Simulation summary

compound, system, method, remark, transition-state energy (relative to the separated reactants) [eV], reverse barrier [eV]
α-cristobalite SiO2(101) at 4.9 NH2/nm², "etch step (*O)3Si(NH2) + HCl(g) → (*O)2SiCl(NH2) + *OH (HCl breaking the Si-O back bond), computational cell spanning 1.63 nm² in the surface plane", HSE06-D3(BJ)//r2SCAN+rVV10 with a ωB97M-V cluster correction, "r2SCAN+rVV10 missed its lab check on barriers; a higher saddle may lie on the way; the surface is metastable, as it has a lower form", 1.13, 0.34